Within HSE, K3AsP2 (space group C2/c) (+0.8% uniaxial strain along [100]) is found to have an electron effective mass of 2.11 m_e.
Ca1 La3 Ni2 Si2 (space group P1, triclinic) was studied in GGA-PBEsol, where its volume equals 22.9 Å³/atom.
Ag2 As2 Ba1 Ca1 (space group P$\bar{3}$m1, trigonal) (uniaxially strained by -0.75% along [11$\bar{2}$0]) was studied in PET-OMat-S (machine-learned potential), where its volume equals 25.4 Å³/atom.
Au1 Cs1 O1 (space group Cmcm, orthorhombic) was studied in HSE, where its formation energy equals -0.82 eV/atom.